Calculated properties

- MgAs2O6 in P-421m: SevenNet-0 (machine-learned potential) volume 10.2 Å3/atom
- BaMg2GaO4F in I4/mcm: GGA-PBEsol harmonic average of the effective mass of holes over crystal directions 2.265 mₑ
- Ti3Ru4Ir2Al3 in P-3m1: TM (remark: doubtful: it includes the strain energy of another functional's geometry) formation energy per atom -0.90 eV/atom
- CdHgSe2 in I-42d: GGA-PBEsol isotropic shear modulus μ (Hill approximation) 14.69 GPa, Young's modulus E in the Hill approximation 40.26 GPa, elastic tensor component C11 62.36 GPa, elastic tensor component C12 46.31 GPa, elastic tensor component C13 46.55 GPa, elastic tensor component C33 62.79 GPa
- Ti2MoGe6 in C222, +1% biaxial strain in the (001) plane, other dimensions held: DFT-LDA N(E) within ~0.2 eV of EF 0.321 states/eV per atom, strain energy per atom 3.230 meV/atom, mean in-plane stress σ∥ (positive = tensile) 3.348 GPa
- Rb2MgGeS4 in I-42m: HSE calculated direct gap Eg,dir 4.174 eV, harmonic average of the effective mass of holes over crystal directions 0.860 mₑ
- TaNb4N5 in R-3m, at 6 GPa: r²SCAN cell parameter a 3.102 Å, cell length c 37.95 Å, density 9.807 g/cm3, average nearest-neighbour interatomic distance 2.183 Å, minimum distance from Ta to its nearest neighbors 2.164 Å, maximum first-shell bond length around tantalum 2.164 Å
- CsPH in C2/m: PBEsol+D3(BJ) (remark: doubtful: it includes the strain energy of another functional's geometry) formation energy per atom -0.35 eV/atom
- HfGeO4 in P21/c: SCAN (remark: doubtful: it includes the strain energy of another functional's geometry) formation energy per atom -2.80 eV/atom
- Ba2AgAuIn in Pmmm: r²SCAN formation energy per atom -0.56 eV/atom
- Fe3NiS6 in R-3: PET-OMat-S (machine-learned potential) formation energy per atom -0.34 eV/atom
- WPt5 in P4/mmm: PET-OMat-S (machine-learned potential) isotropic shear modulus μ (Hill approximation) 80.27 GPa, Young's modulus E in the Hill approximation 217.5 GPa, elastic tensor component C11 398.5 GPa, elastic tensor component C12 139.0 GPa, elastic tensor component C13 208.7 GPa, elastic tensor component C33 332.9 GPa
- W2Mo2CrN5 in P3m1, P3m1 order with 4% unlike pairs: PET-OMat-S (machine-learned potential) relative energy vs. the P3m1 ordering with 9% heteroatomic pairs 8.752 meV/atom
- Zr3NiO in Cmcm, +1.5% biaxial strain in the (010) plane: GGA-PBEsol volume 15.9 Å3/atom
- CdHg3S2Te2 in R3m: Stillinger-Weber (force field) volume 29.1 Å3/atom
- Mg3PtAu2 in P4/mmm: PET-OMAD-S (machine-learned potential) lowest Γ-point phonon frequency excluding acoustic modes (imaginary reported as negative) 59.82 1/cm
- CsRb3S2 in P-4m2: r²SCAN Debye temperature ΘD from the average sound velocity 144.0 K
- TaCo2 in Fd-3m, biaxially strained by +1.5% in the (001) plane: r²SCAN net magnetic moment μ 1.06 Bohr magnetons per atom
- Y2In4O9 in Cm, biaxially strained by +1% in the (001) plane: HSE calculated electronic band gap 2.93 eV
- Ba4Pt2AuZn in P-6m2: optB88-vdW (remark: doubtful: it includes the strain energy of another functional's geometry) formation energy per atom -0.65 eV/atom
- β-FeSi2: MACE-MPA-0 (machine-learned potential) isotropic shear modulus μ (Hill approximation) 104.6 GPa, Young's modulus E in the Hill approximation 256.8 GPa, polycrystalline Poisson's ratio ν (Hill average) 0.228, longitudinal sound velocity vl (polycrystalline) 7.758 km/s, polycrystalline transverse sound velocity 4.606 km/s, Debye temperature ΘD from the average sound velocity 652.9 K [experiment: Young's modulus 205 GPa, Debye temperature 618 K (β, powder, 300 to 850 K, from temperature dependence of Mössbauer absorption area, Mössbauer f-factor)]
- Al4SiO8 in C2/m: HSE calculated direct gap Eg,dir 6.697 eV [experiment: Al4SiO8 (mullite, Pbam): band gap 7.7 eV (single crystal, 2:1-mullite)]
- C52H46S4 in P-1: rVV10 (remark: without LO-TO splitting) highest Γ-point phonon frequency 3120 1/cm
- NiPd2CuSn4 in C2/m: AM05 N(E) within ~0.2 eV of EF 0.470 states/eV per atom